DFT results

When Mn2Fe3Co8Si3 (space group Pm-3m) is calculated with r2SCAN, the largest atomic magnetic moment is 3.36 μB, the saturation magnetisation μ_0M_s is 1.71 T, the abs(P(EF)) is 100 % and the energy gain of the FM state over the most stable alternative spin configuration is 116 meV per magnetic atom. We ran r2SCAN on MnScO4 (space group I41/a, No. 88) and found that its mean atomic volume is 10.3 Å^3/atom. When CsCuSe (space group Cmcm, No. 63) is calculated with HSE06+D3, the E_form is -0.77 eV/atom. When CsCl-type TiCo (double counting: fixed, kelvin: 600) is calculated with PBEsol+DMFT at 600 K with a fixed double counting, paramagnetic, the paramagnetic DMFT band gap is 0.0 eV, the effective mass enhancement from dynamical mean-field theory is 1.7, the Sommerfeld parameter γ per f.u. in dynamical mean-field theory (DMFT) is 10.7 mJ/(mol K²), the largest screened local moment along one axis from paramagnetic DMFT is 0.5 μB and the maximum DMFT instantaneous local moment √⟨m_z²⟩ is 1.63 μB. As measured, TiCo (Pm-3m) has a band gap of 0 eV (a metal, no gap). When Co2F6·3H2O (space group Cm, No. 8) is calculated with r2SCAN+rVV10, the net spin moment is 0.00 μB/atom. When Li4Bi4Cu2S9 (space group R-3m, No. 166) is calculated with r2SCAN+D4, the theoretical band gap Eg is 0.00 eV. We ran r2SCAN on Ba4I3ClF4 (space group P4mm, No. 99) and found that its mean atomic volume is 28.4 Å^3/atom. We ran PBE on Ruddlesden-Popper K3Zn2F7 and found that its D_calc is 3.44 g/cm³, its energy relative to the most stable decomposition products is -1 meV per atom and its energy of cohesion is 3.66 eV/atom. When CaCd2As2 (space group P-3m1) is calculated with r2SCAN+rVV10, the D_calc is 5.78 g/cm³, the energy relative to the most stable decomposition products is -87 meV per atom and the energy of cohesion is 2.94 eV/atom. Experiment gives it a density of 5.74 g/cm³ (CaAl2Si2 type, X-ray density, X-ray diffraction). When K4LiAl5Te10 (space group I-4) is calculated with HSEsol, the E_form is -0.85 eV/atom. When manganese telluride (space group P21/m, No. 11) is calculated with r2SCAN+rVV10, the net spin moment is 0.00 μB/atom. We ran r2SCAN+U on Co2MnFe2HfO8 (space group C2/m, No. 12) and found that its mean atomic volume is 11.5 Å^3/atom.